First-principles data

| Compound | Space group | System | Method | Remark | Result |
|---|---|---|---|---|---|
| α-cristobalite SiO2(101) with 4.9 single silanols per nm² | - | etch step (*CH2)SiF2(CH3) + HF(g) + NH3(g) → *CH3 + NH3(g) + SiF3(CH3)(g) (HF breaking the last Si-C back bond, with NH3 as the proton's relay), 1.63 nm² cell | HSE06-D3(BJ)//r2SCAN+rVV10 with a CCSD(T) cluster correction | not checked against measurements; a lower adsorbed state, with the proton already passed, may exist | E(slab with both reactants co-adsorbed) − E(slab) − ΣE(isolated molecules) -1.28 eV |
| Cl interstitial in amorphous In-Ga-Zn-O (In:Ga:Zn = 1:1:2) | - | site optimized at q = -1 to chloride, Cl bound to Zn neighbors at 2.25 Å, 2.37 Å and 2.55 Å, εF at the CBM, Cl chemical potential from ½Cl2 | hybrid DFT (HSE06) | a learned potential made the glass; not checked against measurements; one site in one model | E_f (q = -1) -0.61 eV |
| B/Co(0001) (single adatom) | - | - | r2SCAN+rVV10 | this method missed its lab check on barriers | ΔE_hop, easy direction 0.159 eV |
| RhSi | P2_13 | off-center N_Rh | RPBE | not checked against measurements; a host atom left its site as it relaxed | formation energy above that of the most favorable N site, at the Rh-rich extreme where the formation energy of a native defect falls to zero 1.90 eV; formation energy above that of the most favorable N site, at the Si-rich extreme where the formation energy of a native defect falls to zero 0.00 eV; formation energy relative to the most stable N site, at the midpoint of the chemical potential range 0.29 eV |
| Ga-Zn-O in the amorphous phase (Ga:Zn at. ratio 2:1) | - | O atom (bonded to 1 Ga and 2 Zn; 3.32 Å from the defect) at an O vacancy (charge 0; the missing O was bonded to 2 Ga and 1 Zn; nearest metals Ga at 1.5 Å, Ga at 1.7 Å, Zn at 2.2 Å, Ga at 3.2 Å and Ga at 3.3 Å) | DFT (r2SCAN) | such values missed their lab check; a learned potential made the glass | nuclear quadrupole coupling constant C_Q of ¹⁷O 4.97 MHz; quadrupole asymmetry parameter η 0.34 |
| step in which adsorbed CH3C(C)CCH2 and adsorbed O react to give adsorbed CH3C(C)CCH and adsorbed OH on Ru(0001) | - | - | rev-vdW-DF2 | this method missed its lab check | barrier height from the separately adsorbed reactants 1.48 eV |
| Mo | Im-3m | free-standing (110) slab, 1.12 nm thick,, thickness of 5 atomic planes | RPBE on rescaled r2SCAN geometries | this method missed its lab check on elements' work functions | work function 4.33 eV |
| the aqueous cleavage of the Ga-As bond of Ga(OH)2(H2O)-AsH2 (a cluster model of GaAs) by OH⁻ | - | 1 further explicit water, etchant at 1 mol/L, hydrolysis | PBE0-D3(BJ)/SMD//B3LYP-D4 | this method missed its lab check; the metal has fewer neighbors than in many solids, so may react far more easily than its film; the metal may hold too few waters; with so few waters the separated reactants lie too high, so the etchant seems too reactive; ωB97M-V's barriers on metals are below measured ones | largest free energy barrier at 25 °C measured from the reactants or any preceding minimum 93.8 kJ/mol; log₁₀(k_TST/s⁻¹) per bond (25 °C, [etchant] = 1 M) -3.6 |
| loss of one Cl atom from adsorbed RhCl(PF3)2 to the Rh(111) surface, leaving Rh(PF3)2* and Cl*, at a hydrogen precoverage of 5.1 atoms per nm² | - | periodic surface cell of 1.57 square nanometres | harmonic transition-state theory on rev-vdW-DF2 | this method missed its lab check on clean surfaces' barriers; may be too fast, as any rise to the separated fragments isn't counted | log10 of the reactive sticking coefficient at 300 °C, neglecting site blocking by the layer 0.0 |
| F_i in low-density a-InGaZnO4 (ρ = 5.53 g/cm³) | - | fluoride site at q = -1, bond lengths F–Ga 2.00 Å and F–In 2.20 Å, EF at the CBM, referenced to ½F2 | hybrid DFT (HSE06) | a learned potential made the glass; not checked against measurements; one site in one model | E_f (q = -1) -3.11 eV |
| adsorption system of O2 on hydroxylated HfO2(-111) (monoclinic phase), 2.3 terminal and 2.3 bridging OH nm^-2 | - | adsorbed as the whole molecule, 0.76 per square nanometre | r2SCAN+rVV10 | not checked against measurements | binding energy to the surface (negative if bound) -0.30 eV |
| GaAs | F-43m | Cr substituting for Ga at the As core of a 30° Shockley partial, Burgers vector 1/6⟨112⟩, line along ⟨110⟩, glide plane (111), core structure: glide set, with its core atoms paired along the line, one defect per 16.0 Å of line | DFT (r2SCAN) | not checked against measurements; includes the potential of a charged line, which depends on the cell | 0/-1 charge-state transition energy at the dislocation core, referenced to the bulk valence band edge 0.22 eV |
| amorphous In-Zn oxide (In:Zn = 1:1) | - | In atom (with a share of the trapped electrons; neighbours O at 2.06, 2.23, 2.24 and 2.26 Å; nearest metal Zn at 2.73 Å; 4.39 Å from the defect) at interstitial H (charge -1; as a hydroxyl; nearest metals Zn at 2.4 Å, Zn at 2.5 Å, In at 2.5 Å, In at 2.6 Å and In at 2.7 Å) | LAK on r2SCAN geometries | such values missed their lab check, which had only other elements; a learned potential made the glass; it may ionize in a larger cell; metals trap two of the electrons, and in HSE06 such forms are almost never as stable as charge +1; includes a lasting rearrangement of the glass | ¹¹⁵In NMR quadrupolar coupling parameter C_Q -240 MHz; quadrupole asymmetry parameter η 0.53 |
| CuAl | C2/m | off-center Cl on Al's site, the 4i Al site whose nearest neighbor is Cu at 2.43 Å, cell with β = 125° | r2SCAN + defect scattering theory | not checked against measurements | direction-averaged residual resistivity per atomic percent in the dilute limit 23.7 μΩ cm per at.%; residual resistivity increase per at.% of defects along [100], dilute limit 29.3 μΩ cm per at.%; Δρ0,b/c in the dilute limit 18.7 μΩ cm per at.%; dilute-limit defect resistivity per at.% for current along c 22.1 μΩ cm per at.% |
| amorphous In-Ga-Zn-O (In:Ga:Zn = 3:2:1) | - | In atom (bonded to 6 O; 2.94 Å from the defect) at interstitial H (charge +1; as a hydroxyl; nearest metals Ga at 2.4 Å, In at 2.6 Å, In at 2.9 Å, In at 2.9 Å and In at 3.1 Å) | HSE06 on r2SCAN geometries | such values missed their lab check, which had only other elements; a learned potential made the glass; includes a lasting rearrangement of the glass | ¹¹⁵In NMR quadrupolar coupling parameter C_Q 201 MHz |
| reaction Sc(MeCp)2* + H* → Sc(MeCp)* + MeCpH* on Al/Sc-terminated Al3Sc(111) | - | MeCpH: 1-methylcyclopentadiene | RPBE//rev-vdW-DF2 | the surface itself rearranges; only an estimate, as no saddle converged | barrier height from the separately adsorbed reactants 1.33 eV |